DFT results

| Compound | Space group | Theory | Result |
|---|---|---|---|
| YZr4Ir5 | P4/mmm | r²SCAN | width of the photon-energy range with hyperbolic dispersion 0.00 eV; interband ε<sub>2</sub> averaged over 800–2500 nm 42 |
| tetragonal BaAu<sub>6</sub>Al intermetallic | P4/mmm | r²SCAN | bare intraband plasma frequency ħω_p 5.27 eV; quasi-static Q<sub>LSPR</sub> (−ε<sub>1</sub>/ε<sub>2</sub>) at 633 nm 1.1; percentage of solar radiation absorbed by an opaque slab 30 %; daylight transmittance of a 10 nm film 41 %; width of the photon-energy range with hyperbolic dispersion 0.00 eV; interband ε<sub>2</sub> averaged over 800–2500 nm 43 |
| monoclinic calcium aluminum americium oxide CaAl<sub>3</sub>AmO<sub>7</sub> | P2<sub>1</sub> | r²SCAN | Am-projected spin moment magnitude from a calculation with spin-orbit coupling 5.29 μ_B; total spin magnetic moment with spin-orbit coupling 5.84 μB per formula unit |
| BaGeF6 | R-3 | HSE | theoretical smallest direct gap 8.71 eV; theoretical band gap including spin-orbit coupling 8.71 eV |
| YPdIn2 | I4mm | r²SCAN | Y 4d orbital occupancy per atom 2.1; normalized first moment of the occupied Y 4d projected density of states about E<sub>F</sub> -2.22 eV; Pd 4d orbital occupancy per atom 9.3; normalized first moment of the occupied Pd 4d projected density of states about E<sub>F</sub> -3.30 eV; In 5s orbital occupancy per atom 1.1; normalized first moment of the occupied In 5s projected density of states about E<sub>F</sub> -5.89 eV |
| triclinic C<sub>10</sub>H<sub>10</sub>F<sub>2</sub>O<sub>4</sub>S<sub>2</sub> | P-1 | r2SCAN+rVV10 | average electron effective mass 4.70 mₑ |
| holmium palladium silicide (HoPd2Si2) | I4/mmm, no. 139 | r²SCAN | elastic constant C<sub>11</sub> 213 GPa; elastic constant C<sub>12</sub> 78.5 GPa; elastic constant C<sub>13</sub> 125 GPa; elastic constant C<sub>33</sub> 234 GPa; elastic constant C<sub>44</sub> 70.1 GPa; elastic constant C<sub>66</sub> 47.2 GPa |
| orthorhombic F2 Na1 O2 Re1 | Cmcm | r²SCAN | average QTAIM atomic volume of Na 8.8 Å³; average QTAIM atomic volume of Re 10.4 Å³; average QTAIM atomic volume of O 14.5 Å³; average QTAIM atomic volume of F 15.0 Å³ |
| monoclinic sodium silver neptunium telluride Na<sub>2</sub>Ag<sub>2</sub>NpTe<sub>4</sub> | C2/m | r2SCAN+rVV10 | volume 28.5 A^3/atom |
| orthorhombic As1 Be1 H1 | Pmc2<sub>1</sub> | r²SCAN | average electron effective mass 0.16 mₑ |
| monoclinic lanthanum iridium silicide La<sub>3</sub>Ir<sub>3</sub>Si | C2/m | r²SCAN | lanthanum 5d density of states at the Fermi energy per eV per lanthanum atom 0.48; lanthanum 4f density of states at the Fermi energy per eV per lanthanum atom 0.060; iridium 5d density of states at the Fermi energy per eV per iridium atom 0.27; silicon 3p density of states at the Fermi energy per eV per silicon atom 0.40 |
| orthorhombic Sr<sub>3</sub>PdZn<sub>2</sub> intermetallic | Pnma | r²SCAN | average QTAIM atomic volume of Sr 24.5 Å³; average QTAIM atomic volume of Pd 33.1 Å³; average QTAIM atomic volume of Zn 39.4 Å³ |